- amorphous 4:1:1 indium-gallium-zinc oxide, O atom (bonded to 2 In and 1 Ga; 2.25 Å from the defect) at interstitial H (charge +1; as a hydroxyl; nearest metals In at 2.5 Å, In at 2.6 Å, In at 2.8 Å, Ga at 3.1 Å and In at 3.1 Å): LAK on r2SCAN geometries (remark: such values missed their lab check; a learned potential made the glass) C_Q(¹⁷O) 3.82 MHz
- B2 RuTi: r2SCAN meta-GGA lattice parameter a 3.066 Å [experimental value: a = 3.067 Å (B2)]
- the gas-phase reaction GaMe3(NMe3) → GaMe3 + NMe3: a collision-limit estimate on r2SCAN-D4//PBE0-D3(BJ) (remark: not checked against measurements) common logarithm of an upper bound on the high-pressure-limit rate constant in s⁻¹ at 200 °C 9.4, common logarithm of an upper bound on the high-pressure-limit rate constant in s⁻¹ at 300 °C 10.9, common logarithm of an upper bound on the high-pressure-limit rate constant in s⁻¹ at 400 °C 11.9
- LaSi$_2$ [I4$_1$/amd], interstitial silicon: RPBE + transition-state theory with r2SCAN vibrations (remark: the same calculation in r2SCAN missed its lab check on diffusion in compounds; a lower path may exist) log10(D$_{defect}$,c / cm² s⁻¹) at 300 °C -7.6